Crystal; Symmetry; System; Functional; Result
AlB2-type YB2; -; -; r2SCAN meta-GGA; "mean density of states in a window of roughly ±0.2 eV centred on E_F 0.283 states/eV per atom; mean magnitude of the group velocity on the Fermi surface 6.582 10⁵ m/s"
VWTe4; -; sheet, on the lattice of TaWTe4; DFT (PBEsol); "mean density of states in a window of roughly ±0.2 eV centred on E_F 0.515 states/eV per atom; spin polarization ratio near the Fermi energy -24.94 %; largest local spin magnetic moment μ_spin 0.692 Bohr magnetons"
Ni3Sn2Sb2; Cm, no. 8; biaxially strained by -1% in the (001) plane; DFT-LDA; "mean density of states in a window of roughly ±0.2 eV centred on E_F 0.391 states/eV per atom; ΔE vs. the undeformed cell 2.069 meV per atom; mean in-plane stress σ_∥ (positive = tensile) -1.894 GPa"
cubic LaH2; -; -; DFT (PBE); "mean density of states in a window of roughly ±0.2 eV centred on E_F 0.326 states/eV per atom; mean magnitude of the group velocity on the Fermi surface 4.986 10⁵ m/s; Hill-averaged shear modulus G_H 33.85 GPa; VRH Young's modulus 86.03 GPa; single-crystal elastic constant C11 89.94 GPa; single-crystal elastic constant C12 48.76 GPa"